{"compound": "AlGa₇P₈", "space_group": "F4̄3m", "system": "zinc substituting for aluminum", "method": "the study of a defect (r2SCAN, against HSE06's band edges)", "defect formation enthalpy at mid-gap EF under the growth conditions most favourable to the defect [eV]": -0.10, "defect formation energy E_f (most stable site, EF at mid-gap, growth conditions favoring the defect) [eV]": -0.10}
{"compound": "Zn₄SeS₃", "space_group": "R3m", "system": "magnesium interstitial", "method": "the study of a defect (r2SCAN, against HSE06's band edges)", "defect formation enthalpy at mid-gap EF under the growth conditions most favourable to the defect [eV]": 2.19, "energy to form the interstitial from its elemental reservoir at a mid-gap Fermi level [eV]": 0.80}
{"compound": "Cd₃MgTe₄", "space_group": "P4̄3m", "system": "lithium interstitial", "method": "the study of a defect (r2SCAN+rVV10, against HSE06's band edges)", "defect formation enthalpy at mid-gap EF under the growth conditions most favourable to the defect [eV]": 0.12, "energy to form the interstitial from its elemental reservoir at a mid-gap Fermi level [eV]": -1.13}
{"compound": "Cu2ZnGeTe4", "space_group": "I-4", "system": "interstitial F", "method": "the study of a defect (r2SCAN, against HSE06's band edges)", "defect formation enthalpy at mid-gap EF under the growth conditions most favourable to the defect [eV]": 1.22, "energy to form the interstitial from its elemental reservoir at a mid-gap Fermi level [eV]": -2.12}